Calculated properties

PBEsol run on ordered Hf0.5Ti0.5N (P-6m2), (11-20) slab, 6.1 Å film finished: surface formation energy = 2.9 J/m2
MACE-MPA-0 (machine-learned potential) run on IrPt (C2/m), (100) slab, 4.5 Å film (remark: doubtful) finished: surface formation energy = 1.9 J/m2
PET-OMat-S (machine-learned potential) run on MnFeNi2 (P4mm), (110) slab, 5.2 Å film finished: surface formation energy = 2.3 J/m2
PBE run on ordered Ge0.5Si0.5O2 (Cc), (010) slab, 13.3 Å film finished: surface formation energy = 1.1 J/m2